crystal  space group  case  theory  result  experiment
Cr3AlB4  Pmmm  -  r2SCAN  electronic DOS in a window of about ±0.2 eV centered on the Fermi energy 0.409 states/eV per atom  -
Sc6AlGaO2  Fmmm  -1.5% uniaxial strain along [010]  r2SCAN-L  electronic DOS in a window of about ±0.2 eV centered on the Fermi energy 0.549 states/eV per atom  -
Pt2Al3  P-3m1, no. 164  -  WC  electronic DOS in a window of about ±0.2 eV centered on the Fermi energy 0.173 states/eV per atom  -
BaAg2Ge2  I4/mmm, no. 139  +2.4% uniaxial strain along [100]  PBEsol  electronic DOS in a window of about ±0.2 eV centered on the Fermi energy 0.367 states/eV per atom; elastic strain energy 3.473 meV/atom; stress along the uniaxial loading direction (positive for tension) 2.196 GPa  -
IrCoCu2Al6  P3m1  +4.5% shear strain between [0001] and [1-100]  LDA  electronic DOS in a window of about ±0.2 eV centered on the Fermi energy 0.258 states/eV per atom  -
γ-MoC  P-6m2  -0.75% biaxial strain in the (0001) plane  r2SCAN  electronic DOS in a window of about ±0.2 eV centered on the Fermi energy 0.193 states/eV per atom; average Fermi velocity 5.846 10⁵ m/s; elastic strain energy 2.929 meV/atom; average in-plane stress (tensile positive) -6.225 GPa  -
TiPt2Si6  P-3m1, no. 164  -  HSE06  electronic DOS in a window of about ±0.2 eV centered on the Fermi energy 0.300 states/eV per atom  -
cubic perovskite SrFeO3  Pm-3m, no. 221  -  HSE06  electronic DOS in a window of about ±0.2 eV centered on the Fermi energy 0.067 states/eV per atom; spin polarization near EF 100 %; maximum local spin moment 3.684 μB  ordered moment = 2.7 μB (cubic perovskite, for Fe, spiral order, near-stoichiometric oxygen)